{"compound": "bare wurtzite ZnO(10-10)", "system": "O atom (in ClMoO2; bonded to Mo) of reacted MoO2Cl2 (split into ClMoO2 (on O and Zn) and Cl (on Zn)), coverage 0.75 per nm²", "method": "PBEsol ΔSCF on r2SCAN+rVV10 geometries", "remark": "its lab check passed, but had no case like this; other products may be lower", "O 1s binding energy (referenced to the vacuum level of the adsorbate-free surface, calibrated to one measured line) [eV]": 535.88, "XPS chemical shift of O 1s from the substrate component [eV]": 0.27}
{"compound": "clean anatase TiO2(101) surface", "system": "surface O atom (bonded to 2 Ti, and to Si of the adsorbate; level with the adsorbate-free surface's top heavy atom; one of 2 alike) beside the adsorbed product of the step SiH3* → SiH2* + H* (earlier: SiH3(NiPr2) dissociates at its bond to NiPr2), surface coverage 0.86 nm⁻²", "method": "r2SCAN ΔSCF on r2SCAN+rVV10 geometries", "remark": "its lab check passed, but had no case like this; the product may have lower forms", "O 1s binding energy (referenced to the vacuum level of the adsorbate-free surface, calibrated to one measured line) [eV]": 536.48, "XPS chemical shift of O 1s from the substrate component [eV]": 0.90, "O 1s CLS in the initial-state approximation, relative to the substrate peak [eV]": 0.09, "final-state relaxation term in BE(O 1s) − BE(substrate O 1s) [eV]": 0.81}
{"compound": "clean monoclinic HfO2(001) slab", "system": "surface O atom (bonded to 2 Hf; 0.2 Å below the adsorbate-free surface's top heavy atom) beside reacted SiCl4 (split into Cl3Si (on Hf and O) and Cl (on Hf)), surface coverage 0.95 nm⁻²", "method": "r2SCAN ΔSCF on r2SCAN+rVV10 geometries", "remark": "its lab check passed, but had no case like this; the surface is metastable, as it has a lower form; includes a rearrangement of the slab; other products may be lower", "O 1s binding energy (referenced to the vacuum level of the adsorbate-free surface, calibrated to one measured line) [eV]": 535.02, "XPS chemical shift of O 1s from the substrate component [eV]": -1.03, "O 1s CLS in the initial-state approximation, relative to the substrate peak [eV]": -1.03, "final-state relaxation term in BE(O 1s) − BE(substrate O 1s) [eV]": 0.00}
{"compound": "α-cristobalite SiO2(101) with 4.9 single silanols per nm²", "system": "surface O atom (bonded to Si, and to V of the adsorbate; 0.4 Å below the adsorbate-free surface's top heavy atom) beside the adsorbed product of the step O-VO(OiPr)2* + H2O → O-VO(OH)(OiPr)* + iPrOH (earlier: VO(OiPr)3 binds at O-H and loses OiPr as iPrOH), coverage 0.61 per nm²", "method": "PBEsol ΔSCF on r2SCAN+rVV10 geometries", "remark": "its lab check passed, but had no case like this; the product may have lower forms", "O 1s binding energy (referenced to the vacuum level of the adsorbate-free surface, calibrated to one measured line) [eV]": 537.22, "XPS chemical shift of O 1s from the substrate component [eV]": -0.72}
{"compound": "hydroxylated α-Al2O3 (0001) facet with bridge-bonded OH at a surface concentration of 15.3/nm²", "system": "surface O atom (bonded to H and 2 Al, and to Al of the adsorbate; donating 2 H bonds to O; 0.1 Å above the adsorbate-free surface's top heavy atom) beside intact adsorbed AlH3(NEtMe2), surface coverage 0.73 nm⁻²", "method": "PBEsol ΔSCF on r2SCAN+rVV10 geometries", "remark": "its lab check passed, but had no case like this", "O 1s binding energy (referenced to the vacuum level of the adsorbate-free surface, calibrated to one measured line) [eV]": 536.13, "XPS chemical shift of O 1s from the substrate component [eV]": 1.79}
{"compound": "bare β-Si3N4 (0001) surface", "system": "O atom (bonded to C, and to Si of the surface; O-C 1.34 Å, O-surface Si 1.65 Å) of intact adsorbed dicobalt hexacarbonyl tert-butylacetylene, surface coverage 0.67 nm⁻²", "method": "r2SCAN ΔSCF on r2SCAN+rVV10 geometries", "remark": "its lab check passed, but had no case like this; the surface is metastable, as it has a lower form; partly dissociated, with a bond stretched by over 18%; at best metastable, as a reacted form is lower; a bond of the surface opens", "O 1s binding energy (referenced to the vacuum level of the adsorbate-free surface, calibrated to one measured line) [eV]": 538.36}
{"compound": "AlN(0001) slab with a mixed top termination of 75% Al–OH and 25% Al–H2O", "system": "surface O atom (bonded to H and Al; accepting an H bond from O; level with the adsorbate-free surface's top heavy atom) beside reacted acetic acid (split into C2H3O2 (on Al) and H (on O)), surface coverage 1.00 nm⁻²", "method": "r2SCAN ΔSCF on r2SCAN+rVV10 geometries", "remark": "its lab check passed, but had no case like this; the slab has an unscreened polarization field; the surface is metastable, as it has a lower form; the slab's own field lowers the top's lines by roughly 0.55 eV against the substrate's; other products may be lower", "O 1s binding energy (referenced to the vacuum level of the adsorbate-free surface, calibrated to one measured line) [eV]": 536.19}
{"compound": "clean monoclinic ZrO2(-111) slab", "system": "surface O atom (bonded to 2 Zr, and to Si of the adsorbate; level with the adsorbate-free surface's top heavy atom) beside intact adsorbed Si2H6, surface coverage 0.75 nm⁻²", "method": "r2SCAN ΔSCF on r2SCAN+rVV10 geometries", "remark": "its lab check passed, but had no case like this; at best metastable, as a reacted form is lower", "O 1s binding energy (referenced to the vacuum level of the adsorbate-free surface, calibrated to one measured line) [eV]": 535.12, "XPS chemical shift of O 1s from the substrate component [eV]": -0.03, "O 1s CLS in the initial-state approximation, relative to the substrate peak [eV]": -0.48, "final-state relaxation term in BE(O 1s) − BE(substrate O 1s) [eV]": 0.45}
{"compound": "hydroxylated hexagonal La2O3(0001), with 10.0 OH per nm²", "system": "O atom (bonded to H and C, and to La of the surface; donating an H bond to O) of intact adsorbed HCOOH, coverage 0.83 per nm²", "method": "PBEsol ΔSCF on r2SCAN+rVV10 geometries", "remark": "its lab check passed, but had no case like this; one of several forms of this termination; the surface is metastable, as it has a lower form; at best metastable, as a reacted form is lower; a bond of the surface opens; a little less sure, as it converged slowly", "O 1s binding energy (referenced to the vacuum level of the adsorbate-free surface, calibrated to one measured line) [eV]": 535.97}
{"compound": "bare β-Ga2O3 (010) surface", "system": "surface O atom (bonded to H and 2 Ga; donating an H bond to Cl; 0.9 Å above the adsorbate-free surface's top heavy atom) beside reacted HCl (split into Cl (on Ga) and H (on O)), surface coverage 0.73 nm⁻²", "method": "PBEsol ΔSCF on r2SCAN+rVV10 geometries", "remark": "its lab check passed, but had no case like this; the surface is metastable, as it has a lower form; other products may be lower", "O 1s binding energy (referenced to the vacuum level of the adsorbate-free surface, calibrated to one measured line) [eV]": 538.06, "XPS chemical shift of O 1s from the substrate component [eV]": 1.64}
{"compound": "O-precovered Ru(0001) (0.25 ML, hcp sites, 2×2)", "system": "surface O atom (bonded to 2 Ru, and to Ti of the adsorbate; 0.4 Å above the adsorbate-free surface's top heavy atom) beside intact adsorbed TiF4, surface coverage 0.99 nm⁻²", "method": "r2SCAN ΔSCF on r2SCAN+rVV10 geometries", "remark": "its lab check passed, but had no case like this; a bond of the surface opens", "BE(O 1s) relative to the Fermi edge with single-line experimental calibration [eV]": 530.04}
{"compound": "a-Ta2O5 with OH coverage of 4.7 nm⁻²", "system": "surface O atom (bonded to 2 Ta; 1.9 Å below the adsorbate-free surface's top heavy atom) beside the adsorbed product of the step O-H* + O-AlMe(OiPr)* → (O)2Al(OiPr)* + CH4 (earlier: AlMe2(OiPr) monomer binds at O-H and loses Me as CH4), surface coverage 0.79 nm⁻²", "method": "HSE06 ΔSCF on r2SCAN+rVV10 geometries", "remark": "its lab check passed, but had no case like this; one small patch, and a learned potential made the glass; the surface is metastable, as it has a lower form; the product may have lower forms", "O 1s binding energy (referenced to the vacuum level of the adsorbate-free surface, calibrated to one measured line) [eV]": 534.74, "XPS chemical shift of O 1s from the substrate component [eV]": -0.57}